{"formula": "Al4Sb3As", "sg": "P-43m", "case": "interstitial K, an ordered alloy", "xc": "r²SCAN+rVV10 with HSE06 band edges", "remark": "a lower state may be missing", "maximum stable charge state, q_max [e]": 1, "lowest charge state that is stable [e]": 0.00}